Calculated properties

Formula; Symmetry; Case; Theory; Result
monoclinic Ta2GaCl6; C2/m; -; OFR2; electronic DOS in a window of about ±0.2 eV centered on the Fermi energy 0.127 states/eV per atom
CoPtPd2Si5; P3m1; +3% uniaxial strain along [0001], other dimensions held; HSEsol+SOC; "electronic DOS in a window of about ±0.2 eV centered on the Fermi energy 0.272 states/eV per atom; total energy per atom referenced to zero strain 9.577 meV per atom; axial stress under uniaxial loading (tensile positive) 6.588 GPa"
tetragonal Pd5InSb; P4/mmm; -; DFT-PBEsol; electronic DOS in a window of about ±0.2 eV centered on the Fermi energy 0.191 states/eV per atom
orthorhombic Au4Mg3; Immm; in the unit cell of Au4Ag3; DFT (r2SCAN); electronic DOS in a window of about ±0.2 eV centered on the Fermi energy 0.261 states/eV per atom